Calculated properties

Task: estimate the HSE06-D3(BJ)//r2SCAN+rVV10 result for the etch step (*O)2SiF2 + CHF3(g) → (*O)SiF3 + *OCHF2 (CHF3 breaking the Si-O back bond) on α-quartz SiO2(0001) with 9.7 F per nm² (1.44 nm² cell) (remark: r2SCAN+rVV10 missed its lab check on barriers).
Answer: activation barrier (from the adsorbed state) 3.25 eV, transition-state energy (relative to the separated reactants) 3.11 eV, reverse barrier 1.71 eV and overall barrier (largest rise from any state to a later one) 3.25 eV

Q: What does r²SCAN give for Cl on O's site in amorphous InGaZnO4 of low density (5.24 g/cm³) (at an O site originally bonded to Zn at 1.99 Å, Zn at 2.00 Å, In at 2.05 Å, In at 2.16 Å, Fermi level at the conduction band minimum, against ½Cl2 and ½O2) (remark: a learned potential made the glass; not checked against measurements; one site in one model; includes a lasting rearrangement of the glass)?
A: The formation energy (charge +1) is 1.00 eV.

Q: What does RPBE-D3//r2SCAN+rVV10 give for CO on hydroxylated m-HfO2(-111) (2.3 terminal OH, 2.3 bridging OH, 2.3 H2O per nm²) (intact molecule, surface coverage 0.76 nm^-2) (remark: not checked against measurements)?
A: The adsorption energy (negative if bound) is -0.32 eV.

Q: What does optB88-vdW on rev-vdW-DF2 geometries give for an ordered monolayer of the thiol C4H10S (R-SH → RS* + ½ H2, R = butyl) on clean Ru(0001) (3.97 molecules/nm², 1 per cell) (remark: not checked against measurements; noisy by about 0.05 eV)?
A: The work function of the uncoated surface is 5.32 eV.

Task: estimate the r2SCAN+rVV10 result for aniline adsorbed on hydroxylated α-Al2O3(0001), with 15.3 bridging OH per nm² (coverage 0.73 per nm², intact).
Answer: deformation energy of the surface 0.05 eV, deformation energy of the adsorbate 0.02 eV, interaction energy of the deformed adsorbate and surface -0.81 eV and nonlocal dispersion term of the adsorption energy -0.39 eV

Q: What does HSE give for a technetium substitutional on zirconium (Tc_{Zr}) in monoclinic ZrO2 (global-minimum configuration found for each charge state) (remark: not checked against measurements)?
A: The relaxation volume (charge -1, Fermi level at the valence band top) is -0.1 Å³ and the relaxation volume (charge -1, Fermi level at the conduction band bottom) is 0.5 Å³.

Q: What does r2SCAN+rVV10 give for h-BN-like Al0.83Sc0.17N with 12.5% Gd substitution on the cation sublattice, layers constrained to be planar (zero external stress, random alloy modelled by one Al34Sc8Gd6N48 SQS) (remark: not checked against measurements)?
A: The lattice constant a is 3.453 Å and the lattice constant c is 4.383 Å.

Task: estimate the transition-state theory on optB88-vdW//r2SCAN+rVV10 result for the reaction NH2* + pyrrole → NC4H4* + NH3 on non-crystalline Si3N4 with 4.3 surface NH2 and 4.3 surface NH per square nanometer (cell footprint 1.16 nm², gas pressure set to 10 Pa) (remark: r2SCAN+rVV10 missed its lab check on sticking probabilities; its edge-sharing tetrahedra may be unusually reactive; one patch of a glass that a learned potential made; the slab has a lower form; with estimated vibrations).
Answer: log10 of the net rate per site in s⁻¹, ignoring competing reactions (150 °C) -10.5, log10 of the net rate per site in s⁻¹, ignoring competing reactions (250 °C) -8.6, log10 of the net rate per site in s⁻¹, ignoring competing reactions (350 °C) -7.2 and log10 of the net rate per site in s⁻¹, ignoring competing reactions (450 °C) -6.3